tetragonal Sn$_4$NbHf (I4/mcm) | r²SCAN | 5d orbital population per Hf atom (occupied states): 2.9 | hafnium 5d band centre (filled states only, Fermi level at zero): -2.10 eV | 4d orbital population per Nb atom (occupied states): 4.5 | niobium 4d band centre (filled states only, Fermi level at zero): -1.69 eV | 5s orbital population per Sn atom (occupied states): 1.4 | tin 5s band centre (filled states only, Fermi level at zero): -7.04 eV
orthorhombic LiNa$_2$Br$_3$ (Immm) | r²SCAN+rVV10 | 4p orbital population per Br atom (occupied states): 5.7 | bromine 4p band centre (filled states only, valence band top at zero): -1.06 eV
orthorhombic Al$_2$Cu$_3$Th (Cmmm) | r²SCAN | 6d orbital population per Th atom (occupied states): 3.2 | thorium 6d band centre (filled states only, Fermi level at zero): -2.53 eV | 5f orbital population per Th atom (occupied states): 0.5 | thorium 5f band centre (filled states only, Fermi level at zero): -1.92 eV | 3d orbital population per Cu atom (occupied states): 9.7 | copper 3d band centre (filled states only, Fermi level at zero): -3.52 eV
hexagonal Zn$_3$Pt$_2$La (P6/mmm) | r²SCAN | 3d orbital population per Zn atom (occupied states): 10 | zinc 3d band centre (filled states only, Fermi level at zero): -7.49 eV
tetragonal BiOTeSe$_2$ (P4/nmm) | r²SCAN | 5s orbital population per Te atom (occupied states): 1.9 | tellurium 5s band centre (filled states only, Fermi level at zero): -12.00 eV | 5p orbital population per Te atom (occupied states): 3.2 | tellurium 5p band centre (filled states only, Fermi level at zero): -4.15 eV | 4p orbital population per Se atom (occupied states): 4.4 | selenium 4p band centre (filled states only, Fermi level at zero): -3.00 eV
trigonal Pa$_2$BiCs$_3$O$_9$ (P$\bar{3}$m1) | r²SCAN | 6d orbital population per Pa atom (occupied states): 1.7 | protactinium 6d band centre (filled states only, valence band top at zero): -2.75 eV | 5f orbital population per Pa atom (occupied states): 1.5 | protactinium 5f band centre (filled states only, valence band top at zero): -1.48 eV | 2p orbital population per O atom (occupied states): 4.8 | oxygen 2p band centre (filled states only, valence band top at zero): -1.50 eV
triclinic HfBa$_4$N$_4$ (P$\bar{1}$) | r²SCAN | 5p orbital population per Ba atom (occupied states): 5.9 | barium 5p band centre (filled states only, valence band top at zero): -12.69 eV | 5d orbital population per Hf atom (occupied states): 2.5 | hafnium 5d band centre (filled states only, valence band top at zero): -1.95 eV | 2p orbital population per N atom (occupied states): 4.5 | nitrogen 2p band centre (filled states only, valence band top at zero): -1.30 eV
triclinic AgNiO$_5$As (P$\bar{1}$) | r²SCAN+U | 4p orbital population per As atom (occupied states): 1.2 | arsenic 4p band centre (filled states only, valence band top at zero): -5.46 eV | 2p orbital population per O atom (occupied states): 5.0 | oxygen 2p band centre (filled states only, valence band top at zero): -3.31 eV
triclinic V$_3$Ti$_3$Fe$_2$Li$_4$O$_{16}$ (P1) | r²SCAN+U | 3d orbital population per Fe atom (occupied states): 5.6 | iron 3d band centre (filled states only, valence band top at zero): -7.11 eV | 3d orbital population per Ti atom (occupied states): 1.9 | titanium 3d band centre (filled states only, valence band top at zero): -4.97 eV | 3d orbital population per V atom (occupied states): 3.1 | vanadium 3d band centre (filled states only, valence band top at zero): -3.01 eV
monoclinic InAgBa (C2/m) | r²SCAN | 5p orbital population per Ba atom (occupied states): 6.0 | barium 5p band centre (filled states only, Fermi level at zero): -14.04 eV | 4d orbital population per Ag atom (occupied states): 9.9 | silver 4d band centre (filled states only, Fermi level at zero): -4.74 eV | 5s orbital population per In atom (occupied states): 1.5 | indium 5s band centre (filled states only, Fermi level at zero): -5.29 eV
rhombohedral Al$_4$GaZn$_2$ (R$\bar{3}$m) | r²SCAN | 3d orbital population per Zn atom (occupied states): 9.9 | zinc 3d band centre (filled states only, Fermi level at zero): -7.94 eV | 4s orbital population per Ga atom (occupied states): 1.2 | gallium 4s band centre (filled states only, Fermi level at zero): -5.63 eV | 4p orbital population per Ga atom (occupied states): 2.0 | gallium 4p band centre (filled states only, Fermi level at zero): -4.72 eV
Bi2CuPtO6 (P21/c) | r²SCAN+U | 5d orbital population per Pt atom (occupied states): 7.6 | platinum 5d band centre (filled states only, valence band top at zero): -3.92 eV | 2p orbital population per O atom (occupied states): 5.0 | oxygen 2p band centre (filled states only, valence band top at zero): -3.62 eV
orthorhombic Mo$_2$PrTlO$_8$ (Pbcn) | r²SCAN | 6s orbital population per Tl atom (occupied states): 1.9 | thallium 6s band centre (filled states only, valence band top at zero): -1.91 eV | 6p orbital population per Tl atom (occupied states): 0.4 | thallium 6p band centre (filled states only, valence band top at zero): -2.75 eV | 5d orbital population per Pr atom (occupied states): 1.1 | praseodymium 5d band centre (filled states only, valence band top at zero): -3.08 eV
cubic GaZnAuPd (F$\bar{4}$3m) | r²SCAN | 4d orbital population per Pd atom (occupied states): 9.5 | palladium 4d band centre (filled states only, Fermi level at zero): -3.34 eV | 5d orbital population per Au atom (occupied states): 9.6 | gold 5d band centre (filled states only, Fermi level at zero): -5.53 eV | 3d orbital population per Zn atom (occupied states): 10 | zinc 3d band centre (filled states only, Fermi level at zero): -7.92 eV
cubic ZnPdRhY (F$\bar{4}$3m) | r²SCAN | 3d orbital population per Zn atom (occupied states): 10 | zinc 3d band centre (filled states only, Fermi level at zero): -7.32 eV
triclinic Al$_2$GaV$_6$ (P$\bar{1}$) | r²SCAN | 3d orbital population per V atom (occupied states): 4.0 | vanadium 3d band centre (filled states only, Fermi level at zero): -1.48 eV | 4s orbital population per Ga atom (occupied states): 1.1 | gallium 4s band centre (filled states only, Fermi level at zero): -7.13 eV | 4p orbital population per Ga atom (occupied states): 2.5 | gallium 4p band centre (filled states only, Fermi level at zero): -3.70 eV